Formula & Symmetry & Functional & E$_{mix}$ (ref. TaRu$_{3}$Si$_{2}$ and TaIr$_{3}$Si$_{2}$, both P4/mmm) [meV atom⁻¹] \\
\hline
TaIr$_{2}$RuSi$_{2}$ & #107 & rev-vdW-DF2 & -83.59 \\